formula  symmetry  system  theory  remark  result
HgGa4Sb4Te  R3m  silicon-on-gallium substitution (SiGa), site 3a at 0 0 0.4  DD-RSH-CAM  -  trap level Et − Ev (+/0) 0.69 eV; donor ionization energy (+/0) 0.00 eV
indium bromide (InBr3)  R-3  zinc-on-indium substitution (ZnIn)  hybrid DFT (HSE06)  further charges may be stable  trap level Et − Ev (+/-) 0.97 eV; trap depth Ec − Et (+/-) 2.84 eV
alpha-Si3N4  -  native silicon interstitial (Si_{i})  r2SCAN with HSE06 band edges  further charges may be stable  trap level Et − Ev (3+/2+) 0.44 eV; trap depth Ec − Et (3+/2+) 5.69 eV; trap level Et − Ev (2+/+) 2.84 eV; trap depth Ec − Et (2+/+) 3.29 eV; trap level Et − Ev (+/0) 3.65 eV; acceptor ionization energy (0/-) 4.16 eV
bismuth indium molybdenum oxide (Bi3InMo2O12)  C2/c  tin-on-indium substitution (SnIn)  r2SCAN with HSE06 band edges  further charges may be stable  trap level Et − Ev (+/0) 3.18 eV; donor ionization energy (+/0) 0.78 eV
orthorhombic Cu2CdGeS4  -  magnesium-on-copper substitution (MgCu)  hybrid DFT (HSE06)  -  trap level Et − Ev (+/0) 1.65 eV; donor ionization energy (+/0) 0.02 eV
lead zirconium titanium oxide (Pb2ZrTiO6)  R3m  aluminum-on-titanium substitution (AlTi)  hybrid DFT (HSE06)  further charges may be stable  trap level Et − Ev (3+/-) 0.40 eV; trap depth Ec − Et (3+/-) 3.50 eV
CaSc2O4  Cmcm  O vacancy, site 4c at 0 0.45 0.25  DD-RSH-CAM  further charges may be stable  trap level Et − Ev (2+/+) 3.78 eV; trap depth Ec − Et (2+/+) 2.13 eV; trap level Et − Ev (+/0) 5.26 eV; donor ionization energy (+/0) 0.65 eV
monoclinic HfO2  -  complex of a carbon-on-oxygen substitution and a lutetium-on-hafnium substitution (CO–LuHf)  DFT (r2SCAN)  the host may rearrange around C_O–Lu_Hf(+5); C_O–Lu_Hf(+5) may not be converged  trap level Et − Ev (5+/3+) 1.46 eV